the orthorhombic Sr2RuO5 (101) surface (space group Pnma, orthorhombic) (terminated by 2 O, with Sr, O and Sr2RuO3 beneath) was studied in DFT-r2SCAN, where its E_surf equals 0.49 J/m2.
the monoclinic WAl4 (021) surface (space group Cm, monoclinic) (Al-terminated, with Al and Al beneath) was studied in DFT-r2SCAN, where its work function equals 4.32 eV.
Within r2SCAN+rVV10, rhombohedral GeAs2Te4 (space group R-3m, rhombohedral) is found to have a volume per atom of 27.5 Å³/atom.
Within DFT-r2SCAN, the monoclinic V10Mn (010) surface (space group C2/m, monoclinic) (V10Mn-terminated, with V10Mn beneath) is found to have a work function of 4.68 eV.
the tetragonal Sc2ZrCu (110) surface (space group P4/mmm, tetragonal) (Sc2ZrCu-terminated, with Sc2ZrCu beneath) was studied in DFT-r2SCAN, where its shift of the outer Zr atoms toward the vacuum, relative to the slab midplane equals -0.21 Å, its shift of the outer Cu atoms toward the vacuum, relative to the slab midplane equals -0.23 Å and its shift of the outer Sc atoms toward the vacuum, relative to the slab midplane equals -0.04 Å.
Within DFT-r2SCAN, migration of the Br interstitial in wurtzite aluminum nitride (space group P6_3mc, hexagonal) (1+ charge state) (remark: In r2SCAN another form that isn't compact lies up to 0.2 eV below the one that the barrier counts from) is found to have a migration barrier for 3D percolation of 1.67 eV.
The (111) surface of Y4AsTe2Se (space group P2/m) (ending in 2 Y over AsTe2Se) was studied in r2SCAN+rVV10, where its E_surf equals 0.71 J/m2.
Within DFT-r2SCAN, the NiAs-type IrSb (0001) surface (Sb-terminated, with Ir beneath) is found to have a work function of 4.77 eV.
A substitutional Al impurity at the Ge site in monoclinic Ag2CdGeTeSe3 (space group Cm, monoclinic) was studied in r2SCAN+rVV10 with HSE06 band edges, where its N_unpaired (q = 0) equals 1 and its N_unpaired (q = -1) equals 0.00.
Within DFT-r2SCAN, the (11-20) surface of Zn2SeS (space group P3m1) (ending in Zn2SeS over Zn2SeS) is found to have a shift of the outer Se atoms toward the vacuum, relative to the slab midplane of 0.28 Å and a shift of the outer S atoms toward the vacuum, relative to the slab midplane of -0.04 Å.
Within DFT-r2SCAN, the triclinic Ho2Zn(SO4)2(TeO3)2 (010) surface (space group P-1, triclinic) (O-terminated, with O and OTe beneath, from the bulk band edges) (remark: 4f levels left out) is found to have an ionisation energy of 7.52 eV.
the monoclinic SrCoF5 (100) surface (space group C2/c, monoclinic) (F-terminated, with F and SrCoF beneath) was studied in r2SCAN+U, where its occupied surface-state energy referenced to the valence band top equals 0.47 eV and its isotropic part of the surface stress tensor (positive for tension) equals 0.4 N/m.
Within DFT-r2SCAN, the (112) surface of Mn2Ni4GaAl (space group P4/mmm) (ending in Mn2Ni4GaAl over Mn2Ni4GaAl) is found to have an isotropic part of the surface stress tensor (positive for tension) of 2.7 N/m.
Within DFT-HSE06, C on Si's site next to a vacancy of Si in 4H-SiC (space group P63mc) (remark: C_Si–v_Si(+1) can rearrange into a lower defect; C_Si–v_Si can rearrange into a lower defect) is found to have a net magnetic moment of the defect with charge +1 of 1 μ_B.
Within r2SCAN with HSE06 band edges, a substitutional Mg impurity at the Sc site in orthorhombic BiScO4 (space group Cmmm, orthorhombic) (remark: further charges may be stable) is found to have a (0/−1) CTL above the VBM of 0.49 eV and a (0/−1) CTL below the CBM of 1.26 eV.
Within DFT-HSE06, a substitutional Zn impurity at the Ga site in monoclinic MgGa4O7 (space group C2/c, monoclinic) (site 8f at 0.12 0.44 0.71) is found to have a (+1/0) CTL above the VBM of 0.90 eV, a (+1/0) CTL below the CBM of 3.61 eV, a (0/−1) CTL above the VBM of 1.05 eV and a (0/−1) CTL below the CBM of 3.46 eV.
Within DFT-HSE06, migration of the Ge interstitial in tetragonal tin monoxide (space group P4/nmm, tetragonal) (neutral charge state) is found to have a (0 0 1) in-plane migration barrier of 0.68 eV.
the orthorhombic Cu2MoO4 (001) surface (space group Fddd, orthorhombic) (Cu-terminated, with 2 O beneath, from the bulk band edges) was studied in DFT-HSE06, where its ionisation energy equals 6.04 eV.
Within DFT-r2SCAN, the (100) surface of Ba2TiSi2O8 (space group P4bm) (ending in O over Ba) is found to have an E_surf of 1.04 J/m2.
A chemically disordered alloy of MoSe1.857O0.143 (space group R3m, rhombohedral) was studied in r2SCAN+rVV10, where its E_f equals -0.82 eV atom⁻¹.
The (010) surface of Pr(HPO3)(H2PO2)·2H2O (space group P212121) (ending in HO over H, from the bulk band edges) was studied in r2SCAN+rVV10 (remark: 4f levels left out), where its ionisation energy equals 7.33 eV.
Within DFT-HSE06, Ni on Mg's site in MgHgCd2S4 (space group I-42m) is found to have a (+1/0) CTL above the VBM of 0.16 eV and a (+1/0) CTL below the CBM of 2.06 eV.
The complex formed by a substitutional Ga impurity at the Ge site and a substitutional Al impurity at the Ge site in rutile germanium dioxide (space group P4_2/mnm, tetragonal) was studied in DFT-HSE06 (remark: the host may rearrange around Al_Ge–Ga_Ge(+1)), where its binding energy of the complex (positive = bound) for Fermi level at the valence band maximum equals 0.28 eV.
Within DFT-r2SCAN, the hexagonal Ba2Sr3InAl5 (10-11) surface (space group P-6m2, hexagonal) (Al-terminated, with Sr beneath) is found to have a work function of 2.70 eV.